Simulation summary

RPBE//r2SCAN+rVV10 gives the etch step (*Ge)2(*GeBr)GeBr + Cl(g) → (*Ge)2GeBrCl + *GeBr• (Cl• breaking the Ge-Ge dimer bond) on Ge(100)-(2×1), with one Br on each dimer atom (1.28 nm² cell) (remark: r2SCAN+rVV10 missed its lab check on barriers; a barrierless path may exist; semilocal DFT tends to lower or remove radicals' barriers) an activation energy of the reverse reaction of -0.02 eV.